Computed values

AM05 predicts that a neutral interstitial H atom (H(i)) in MoLa3O6 in R-3 (pure-element reservoirs, 40-atom supercell) (remark: not the ground state; doubtful: it includes the strain energy of another functional's geometry) has a formation energy of -0.07 eV.
HISS predicts that eta-UO3 has a calculated band gap of 5.00 eV. Measurements on UO3 (phase not stated) find a band gap of 2.3 eV.
r²SCAN+D3(BJ)-ATM gives the Zn2Ca3Sr(110) surface in P4/mmm (10.5 Å thick film) (remark: doubtful) a density of states within about 0.2 eV of the Fermi level of 0.935 states/eV per atom.
GGA-PBEsol gives CoY3Te in P2_1/m a volume of 24.8 Å³ per atom.
HSE predicts that a neutral Ag vacancy defect (VAg) (6-fold site) in Ag5Sr in F-43m (24-atom host supercell) has a density of states within about 0.4 eV of the Fermi level of 0.300 states/eV per atom.
r²SCAN predicts that a substitutional Zn impurity at the Cu site (ZnCu) in CuPd4 in I4/mmm (substitution level 1/5) has a lattice constant a of 2.753 Å, a lattice constant c of 18.87 Å, a mean distance from the doped site to its 12 nearest neighbours of 2.663 Å and a change in volume per atom of 0.365 %.
GGA-PBEsol predicts that InAgAu2Co in P3m1 has a density of states within about 0.4 eV of the Fermi level of 0.817 states/eV per atom, a spin polarisation near the Fermi level of -51.45 % and a largest spin moment on one atom of 1.387 μB.
DFT-LDA predicts that a neutral Zr vacancy defect (VZr) (4-fold site) in Bi2SnZr6 in P31m (27-atom host supercell) has a density of states within about 0.4 eV of the Fermi level of 0.741 states/eV per atom.
PBEsol+DMFT gives the MnSmSi(100) surface in P4/nmm (3.9 Å thick film) a largest lasting moment of a d shell in the paramagnet of 2.953 μB and a largest instantaneous moment of a d shell of 3.246 μB.
vdW-DF3-opt1 predicts that a substitutional Hg impurity at the Ga site (HgGa) (9-fold site) in Ga4Pd6Y in P-6m2 (substitution level 1/12) (remark: doubtful: it includes the strain energy of another functional's geometry) has a substitution energy of 2.00 eV.
r²SCAN+SOC gives a substitutional Ga impurity at the Pt site (GaPt) in Ni2PdPtGe4 in Pm (substitution level 1/4) a density of states within about 0.4 eV of the Fermi level of 0.344 states/eV per atom.
DFT-LDA gives Sn5Si6Ge in P1 (remark: doubtful: it includes the strain energy of another functional's geometry) an energy of mixing from SiGe and SnSi in the P21 structure of 4.416 meV/atom.
vdW-DF-cx predicts that Ag2CuO in C2/m has a density of states within about 0.4 eV of the Fermi level of 0.303 states/eV per atom.
HSE predicts that the AlB2P2As(100) surface in I-4m2 (8.6 Å thick film) (remark: doubtful: it includes the strain energy of another functional's geometry) has a surface energy of 1.21 J/m².
GGA-PBEsol predicts that the AuNa3O2(100) surface in P4_2/mnm (14.5 Å thick film) has a surface energy of 0.53 J/m².
PET-OMAD-S (machine-learned potential) gives the Ag3Au2(001) surface in C2/m (9.1 Å thick film) a surface energy of 1.26 J/m².
HSE gives Sb substituting for Ca in Sr3Ca3SnS8 in R-3m (1 in 6) a calculated widest gap near the Fermi level of 1.163 eV and a calculated gap between filled and empty levels of 0.000 eV.
GGA-PBEsol predicts that the Mo2TaTi(110) surface in P4mm (8.9 Å thick film) has a surface energy of 2.64 J/m².
GGA-PBEsol predicts that CaMg2CdTe2Se2 in I4/mmm (remark: doubtful) has a mean electronic relative permittivity of 8.691 and a long-wavelength refractive index (mean over directions) of 2.948.
PET-OMat-S (machine-learned potential) predicts that ZnRuSrP in P4/nmm has a shear modulus (Hill average) of 15.01 GPa, a Young's modulus (Hill average) of 40.79 GPa, an elastic constant C11 of 117.6 GPa, an elastic constant C12 of 42.46 GPa, an elastic constant C13 of 22.19 GPa and an elastic constant C33 of 58.78 GPa.
r²SCAN predicts that In4Sr2Ba3 in P-3m1 has a lattice constant a of 5.953 Å, a lattice constant c of 11.15 Å, a density of 5.077 g/cm³, a mean distance to the nearest neighbour of 3.430 Å and a shortest distance between two atoms of 3.261 Å.
r²SCAN gives Zn substituting for Rh in Ti2Rh in I4/mmm (1 in 9) a density of states within about 0.4 eV of the Fermi level of 0.590 states/eV per atom.
HSE gives a neutral interstitial H atom (H(i)) in Ir2WV in P4/mmm (32-atom host supercell) a density of states within about 0.4 eV of the Fermi level of 0.525 states/eV per atom.
HISS predicts that the Pd4Te(110) surface in P-42_1c (7.6 Å thick film) (remark: doubtful: it includes the strain energy of another functional's geometry) has a surface energy of 1.20 J/m².
r²SCAN predicts that a substitutional Pt impurity at the Au site (PtAu) (9-fold site) in Au3BaSi in I4mm (substitution level 1/15) has a lattice constant a of 4.688 Å, a lattice constant c of 10.23 Å, a mean distance from the doped site to its nearest neighbour of 2.273 Å and a change in volume per atom of -0.614 %.
r²SCAN gives Zn3Pt in I4/mmm a lattice constant a of 3.745 Å and a lattice constant c of 7.943 Å.
HSE predicts that the Ag2Gd(101) surface in I4/mmm (13.7 Å thick film) has a calculated band gap of 0.00 eV.
r²SCAN gives Bi2Ca5O2 in P4/mmm a volume of 24.2 Å³ per atom.
HISS predicts that the (001) surface of K2NiF4-type Ca2SiO4 in I4/mmm (17.4 Å film) has a calculated smallest direct gap of 5.225 eV.
SCAN0 gives a neutral Mn-on-Ge antisite in Ba3MnGe2O8 in P-3m1 (28-atom cell) a calculated widest gap near the Fermi level of 1.890 eV, a calculated gap between filled and empty levels of 0.172 eV, a net spin moment of the cell of 13 μB and a largest spin moment on one atom of 4.608 μB.
r²SCAN+rVV10 gives a substitutional Ge impurity at the C site (GeC) in MnCO3 in P2/c (substitution level 1/6) (remark: not the ground state; doubtful: it includes the strain energy of another functional's geometry) a substitution energy of 0.96 eV.
HSE predicts that the AgPdZr(110) surface in I4mm (7.4 Å thick film) has a density of states within about 0.2 eV of the Fermi level of 0.545 states/eV per atom.